First-principles data

La₄SnPbO₁₀ [P2/m], +4.5% uniaxial strain along [010] by r2SCAN+rVV10 => mean electron effective mass 0.43 m_e
KBa₂BiO₅ [Immm] by PBEsol => mean electron effective mass 0.72 m_e
InAl₃As₂P₂ [P3m1], -1.5% uniaxial strain along [11-20] by LDA => mean electron effective mass 0.36 m_e
C₁₄H₁₂N₂O₄ [P-1] by HSE06+D3 (remark: doubtful: the cell may not be fully relaxed) => mean electron effective mass 2.58 m_e